Simulation summary

crystal	symmetry	system	functional	remark	result
β-Si3N4(0001) (NH2: 6.0 nm⁻², NH: 6.0 nm⁻²)	-	band of the bend of NH bonded to two Si (mixed with the torsion of NH2 bonded to Si; the 3rd highest in wavenumber of 3 such; one mode per cell) at the reacting site before the step N-HfCl3* + NH3 → N-HfCl2(NH2)* + HCl (earlier: HfCl4 binds at N-H and loses Cl as HCl), 1.5 nm² cell	rev-vdW-DF2	not checked against measurements	infrared intensity (per cell, field normal to the surface) 0.4 km/mol
tetragonal MoSi2	I4/mmm, #139	vacancy-assisted Cr migration, on Mo's site, paired with a vacancy of Mo	optB86b-vdW on r²SCAN geometries	the same calculation in r2SCAN missed its lab check; may not be converged with the cell's size; an upper bound	activation energy of diffusion at a fixed vacancy concentration 5.88 eV
Rh	Fm-3m	under a constant hydrostatic pressure of 4 GPa, in tension along [111], other stresses relaxed, stress and strain counted from the hydrostatic state	r2SCAN	run without spin, though a magnetic state lies lower at the highest stress; past the first instability in r2SCAN	volume change (at 10% tensile strain) 6.4 %; volume change (at 12.5% tensile strain) 8.1 %; volume change (at 15% tensile strain) 9.7 %; volume change (at 17.5% tensile strain) 11.5 %; volume change (at 20% tensile strain) 13.2 %; volume change (at 22.5% tensile strain) 15.0 %
TiSi	Pnma	Ta migration by the vacancy mechanism, on Ti's site, paired with a vacancy of Ti, axes b < c < a, rich limits set by the pure elements or spontaneous vacancies, ignoring other compounds	r2SCAN	this method missed its lab check; diffusion in real samples may be far faster	activation energy of diffusion with equilibrium vacancies (Ti-rich) 7.39 eV; activation energy of diffusion with equilibrium vacancies (Si-rich) 5.78 eV